First-principles data

At the at 1550 nm, LDA carried to HSE06's gap by Miller's rule level, BKOS (P-6, No. 174) (wavelength: 1550) shows a largest phase-matched effective d at 1550 nm of 1.54 pm/V, a phase-matched d²/n³ at 1550 nm of 0.554 pm²/V², a powder's d at 1550 nm of 1.20 pm/V and a largest d for like polarisations at 1550 nm of 1.74 pm/V.

At the at 1550 nm, r2SCAN carried to HSE06's gap by Miller's rule level, CdZnTi2O6 (R3) (wavelength: 1550) shows a largest phase-matched effective d at 1550 nm of 2.37 pm/V, a phase-matched d²/n³ at 1550 nm of 0.50 pm²/V², a powder's d at 1550 nm of 7.47 pm/V and a d for like polarisations at 1550 nm in the best direction of 16.02 pm/V.